Computed values

transition-state theory on HSE06-D3(BJ)//r2SCAN+rVV10 predicts that the reaction H* + H* → H2(g) (recombinative desorption) at the two atoms of the upper terrace's last dimer (Si-H and Ge-H) on H-covered Si(001)-2×1 with rebonded SB steps (4.73 nm² cell) (remark: r2SCAN+rVV10 missed its lab check on barriers) has a decadic logarithm of the kinetic constant for passing over the barrier, k in s⁻¹, at 400 °C of -2.6, a decadic logarithm of the kinetic constant for passing over the barrier, k in s⁻¹, at 600 °C of 1.1, a decadic logarithm of the kinetic constant for passing over the barrier, k in s⁻¹, at 800 °C of 3.5 and a decadic logarithm of the kinetic constant for passing over the barrier, k in s⁻¹, at 1000 °C of 5.1.